Ca2Rh2Sb [C2/c], (100) surface, 14.4 Å film by r2SCAN+SOC => work function Φ 3.30 eV
tetragonal iron aluminum silicide Fe₂AlSi(110) slab [P4/mmm, tetragonal], 7.9 Å slab by DFT-r2SCAN => work function Φ 4.71 eV
rhombohedral vanadium molybdenum carbide VMo₂C₂(11-20) slab [R-3m, rhombohedral], 8.9 Å slab by DFT-HSE06 => work function Φ 4.07 eV
intermetallic Ca₃Ni₄In₄, (001)-oriented film, thickness t ≈ 8 Å (ordered-cell indices) by DFT-r2SCAN => work function Φ 4.16 eV
tetragonal gold tin phosphide AuSn₅P₄(100) slab [I4/mmm, tetragonal], 7.8 Å slab by DFT (LDA) (remark: doubtful: the k-mesh, or the interpolation on it, may be too coarse) => work function Φ 4.76 eV
Mg2Sc3Pd4, (0001) film, about 9 Å thick (on the ordered crystal's own axes), with Hf for the outermost Sc by HSEsol => work function Φ 3.02 eV
tetragonal titanium vanadium carbide TiVC(110) slab [I-42d, tetragonal], 4.8 Å slab by DFT-PBEsol => work function Φ 3.05 eV
Ti3VC3 [Cmcm], (001) surface, 4.3 Å film by DFT-PBEsol => work function Φ 4.11 eV
hexagonal vanadium palladium sulfide VPdS₂(11-20) slab [P-6m2, hexagonal], 6.1 Å slab by DFT-r2SCAN => work function Φ 4.77 eV
MgPd2Cu [Fm-3m], (110) surface, 4.3 Å film by r2SCAN+SOC => work function Φ 4.30 eV
monoclinic intermetallic Ag₃Al(100) slab [C2/m, monoclinic], 10.0 Å slab by DFT-PBEsol => work function Φ 4.38 eV
CoGaGe, (110) film, about 10 Å thick (on the ordered crystal's own axes), with Ni for the outermost Co by HSEsol => work function Φ 4.83 eV
CuClI [C2/m], sheet, 2 layers by TM (remark: doubtful) => work function Φ 5.65 eV
trigonal silver manganese selenide AgMnSe₂(10-10) slab [P-3m1, trigonal], 6.5 Å slab by r2SCAN+rVV10 => work function Φ 5.58 eV
tetragonal intermetallic Ag₃Cu₂(110) slab [I4/mmm, tetragonal], 4.0 Å slab by DFT-r2SCAN => work function Φ 4.48 eV
hexagonal Pd₆SiSb₂(10-10) slab [P-62m, hexagonal], 18.1 Å slab by r2SCAN+SOC => work function Φ 4.69 eV
TiV2Mo [Fm-3m], (110) surface, 8.6 Å film by DFT-PBEsol => work function Φ 4.58 eV
tetragonal ordered Ta₀.₈Nb₀.₂Mo(110) slab [P4/mmm, tetragonal], 9.0 Å slab by r2SCAN+SOC => work function Φ 4.62 eV
Y3RhNi [P21/m], (010) surface, 7.9 Å film by DFT-HSE06 => work function Φ 2.96 eV
Ti2Ni [Cmcm], (110) surface, 8.5 Å film by DFT-HSE06 => work function Φ 3.89 eV
Pt4Ni5, (100) film, about 8 Å thick ({110} on the underlying cubic axes), with Cu for the outermost Ni by HSEsol (remark: doubtful: the cells may be in different spin or electronic states, so their differences needn't come from the stated change) => work function Φ 4.86 eV
monoclinic intermetallic InSn₃Bi(010) slab [P2₁/m, monoclinic], 8.0 Å slab by DFT-r2SCAN (remark: doubtful: the cells may differ in a second way, such as a distortion that only some of them made, so their differences needn't come from the stated change) => work function Φ 4.16 eV
tetragonal intermetallic Zr₂Co₂Cu(100) slab [P4/mbm, tetragonal], 13.2 Å slab by DFT-HSE06 => work function Φ 3.57 eV
rhombohedral intermetallic SrCa₂Zn₂Ga₂(11-20) slab [R-3m, rhombohedral], 6.7 Å slab by HSE12 => work function Φ 3.19 eV